With PBEsol, we obtain for the (001) facet of CsMoO3 (cesium molybdenum oxide) [P2_1/m] (t_film = 14.2 Å) a net magnetization of 0.20 μB per atom.

With LDA, we obtain for a substitutional Se impurity at the Te site (8-fold site) in Y7Co2Te2 (yttrium cobalt telluride) [Imm2] (sublattice concentration 1/6) a N(E) within ~0.4 eV of EF of 0.928 states/eV per atom.

With HSE06, we obtain for a neutral S-site vacancy (site 6 of 7) in ordered Mg0.125Zn0.875S0.875Te0.125 [P1] (supercell size: 32 atoms) an average displacement of first-nearest-neighbor atoms away from the defect site of -0.180 Å and a greatest distance moved by any host atom of 0.647 Å.

With PBEsol, we obtain for the (100) facet of Ti-Ga compound Ti2Ga5 [P4/mbm] (t_film = 13.6 Å) a N(E) within ~0.2 eV of EF of 0.816 states/eV per atom.

With r²SCAN, we obtain for Cd substituting for Pt in NbPt2 [Immm] (1 in 18) (remark: doubtful) a ΔE_sub of 1.28 eV.

With r²SCAN, we obtain for a substitutional Ag impurity at the Pt site (site 1 of 2) in Y-Rh-Pt compound YRh2Pt [C2/m] (sublattice concentration 1/9) a N(E) within ~0.4 eV of EF of 0.635 states/eV per atom.

Calculations on Ti6Ni7 [R-3m] with GAM yield a N(E) within ~0.4 eV of EF of 1.189 states/eV per atom.

Calculations on Ni substituting for Zn in Hf3ZnO [Cmcm] (1 in 6) with HSE06 yield a N(E) within ~0.4 eV of EF of 0.448 states/eV per atom.

Calculations on a neutral Pt-site vacancy (site 1 of 4) in Pt-Cu-Al compound Pt4Cu2Al9 [P3m1] (supercell size: 45 atoms) with r²SCAN yield a N(E) within ~0.4 eV of EF of 0.187 states/eV per atom.

With PBEsol, we obtain for the (010) facet of VWAsP [Pmn2_1] (t_film = 17.1 Å) a N(E) within ~0.2 eV of EF of 0.588 states/eV per atom.

Calculations on a substitutional Sn impurity at the Al site in Hf-Rh-Al compound HfRhAl [Pnma] (sublattice concentration 1/8) with optPBE-vdW yield a N(E) within ~0.4 eV of EF of 0.521 states/eV per atom.

Calculations on CaRuCoAs2 (calcium ruthenium cobalt arsenide) [I-4m2] with PBEsol yield a theoretical band gap Eg of 0.00 eV.